At the r²SCAN+rVV10 level, AgPb3Br6Cl2 [C2/m] shows an E_form of -0.89 eV per atom. At the r²SCAN+rVV10 level, silver neptunium bromide (Ag2NpBr5) [P1] shows an E_form of -1.11 eV per atom. At the DFT (r2SCAN) level, intermetallic Ag3Au2In2 [C2/m] shows an E_form of -0.10 eV per atom. According to DFT (r2SCAN), barium yttrium plutonium oxide (Ba4YPu3O12) [Im-3m] has an E_form of -3.32 eV per atom.